Simulation summary

When triclinic ordered Si0.75Ge0.25SSe [P1] is calculated with HSE06+D3, the mean bond length at the Ge site for 4-fold coordination is 2.290 Å. We ran r2SCAN on orthorhombic La2Pt2GaGe5 [Amm2] and found that its mean bond length at the Ge site for 4-fold coordination is 2.593 Å. We ran PBEsol on SnGe3CSi7 [Cm] and found that its mean bond length at the Ge site for 4-fold coordination is 2.381 Å and its mean bond length at the C site for 4-fold coordination is 2.049 Å. When monoclinic ordered Li2Si0.5Ge0.5S3 [Cm] is calculated with PBEsol, the mean bond length at the Ge site for 4-fold coordination is 2.261 Å and the mean bond length at the Si site for 4-fold coordination is 2.162 Å. We ran r2SCAN on Pb3GeSi14C2 [Pm] and found that its mean bond length at the Ge site for 4-fold coordination is 2.244 Å and its mean bond length at the Pb site for 4-fold coordination is 2.562 Å. We ran HSE06 on monoclinic Na4MgGe2Se6 [C2] and found that its mean bond length at the Ge site for 4-fold coordination is 2.369 Å.